First-principles data

Formula	Space group	Case	Method	Remark	Result
InGaZnO4	P2/m	Zn on Ga's site, with its cations ordered, net spin 1 μB at charge 0 and 0 μB at charge -1	HSE	such energies were too low in their lab check	Eem^vert (e⁻ capture, initial q = 0) 1.33 eV; vertical defect-to-conduction-band transition energy, initial charge -1 3.01 eV; optical ionization energy (vertical) for hole detrapping from charge 0 1.69 eV
alpha-quartz SiO2	-	Cr_Si center, total magnetic moment 2 μB for q = 0 and 3 μB for q = -1	r²SCAN	such energies were too low in their lab check	Eem^vert (e⁻ capture, initial q = 0) 0.91 eV; vertical defect-to-conduction-band transition energy, initial charge -1 3.91 eV; vertical luminescence energy for valence-band hole capture, initial defect charge -1 2.69 eV; optical ionization energy (vertical) for hole detrapping from charge 0 5.69 eV
O1 Zn1	-	N_O center, total magnetic moment 1 μB for q = 0 and 0 μB for q = -1	r²SCAN	this level is far from its measurements; such energies were too low in their lab check	Eem^vert (e⁻ capture, initial q = 0) 0.08 eV; vertical defect-to-conduction-band transition energy, initial charge -1 1.04 eV; vertical luminescence energy for valence-band hole capture, initial defect charge -1 0.22 eV; optical ionization energy (vertical) for hole detrapping from charge 0 1.18 eV
m-ZrO2	-	Os_Zr center, spin magnetic moments of 1 and 0 μB in charge states -3 and -4, respectively, metastable in charge state -4	HSE	one charge is never the lowest (negative U); it has rearranged away from the named sites; the host also self-traps holes; such energies were too low in their lab check	vertical luminescence energy for valence-band hole capture, initial defect charge -4 4.36 eV
monoclinic HfO2	P21/c	interstitial Au, net spin 0 μB at charge +3 and 1 μB at charge +2	HISS	one charge is never the lowest (negative U); such values missed their lab check	Eem^vert (e⁻ capture, initial q = +3) 2.32 eV; vertical defect-to-conduction-band transition energy, initial charge +2 5.27 eV
Ga1 N1	-	W_Ga center, total magnetic moment 1 μB for q = +2 and 2 μB for q = +1	HISS	such values missed their lab check	Eem^vert (e⁻ capture, initial q = +2) 1.21 eV; vertical defect-to-conduction-band transition energy, initial charge +1 2.64 eV; vertical luminescence energy for valence-band hole capture, initial defect charge +1 1.42 eV; optical ionization energy (vertical) for hole detrapping from charge +2 2.84 eV
β-Ga2O3	-	Cr_Ga center, 4-fold O-coordinated Ga site, mean distance 1.84 Å, total magnetic moment 1 μB for q = +2 and 2 μB for q = +1, metastable configuration for q = +1	HISS	such values missed their lab check	Eem^vert (e⁻ capture, initial q = +2) 2.80 eV
beta-Si3N4	-	Si_N center, N sublattice position coordinated by 3 Si atoms, mean separation 1.73 Å, total spin magnetization 0 μB (charge state +1), 1 μB (charge state 0)	HISS	one charge is never the lowest (negative U); such values missed their lab check	Eem^vert (e⁻ capture, initial q = +1) 0.90 eV; vertical defect-to-conduction-band transition energy, initial charge 0 3.82 eV; vertical luminescence energy for valence-band hole capture, initial defect charge 0 2.81 eV; optical ionization energy (vertical) for hole detrapping from charge +1 5.73 eV
HfZrO4	Pc	Ga on Hf's site, net spin 1 μB at charge 0 and 0 μB at charge -1	r²SCAN	the same atoms are lower as another defect; such energies were too low in their lab check	Eem^vert (e⁻ capture, initial q = 0) 3.12 eV
zircon-type HfSiO4	-	H_i center, total magnetic moment 1 μB for q = 0 and 0 μB for q = -1	HISS	one charge is never the lowest (negative U); such values missed their lab check	Eem^vert (e⁻ capture, initial q = 0) 1.21 eV; vertical defect-to-conduction-band transition energy, initial charge -1 6.37 eV; vertical luminescence energy for valence-band hole capture, initial defect charge -1 1.84 eV; optical ionization energy (vertical) for hole detrapping from charge 0 7.00 eV
4H-SiC	P63mc	O_i center, spin magnetic moments of 1 and 0 μB in charge states +1 and 0, respectively, metastable in charge state 0	r²SCAN	such energies were too low in their lab check	Eem^vert (e⁻ capture, initial q = +1) 1.02 eV; optical ionization energy (vertical) for hole detrapping from charge +1 1.59 eV
Al1 N1	-	Ni_Al center, total magnetic moment 3 μB for q = 0 and 2 μB for q = -1	r²SCAN	such energies were too low in their lab check	Eem^vert (e⁻ capture, initial q = 0) 2.28 eV; vertical defect-to-conduction-band transition energy, initial charge -1 3.47 eV; vertical luminescence energy for valence-band hole capture, initial defect charge -1 1.43 eV; optical ionization energy (vertical) for hole detrapping from charge 0 2.63 eV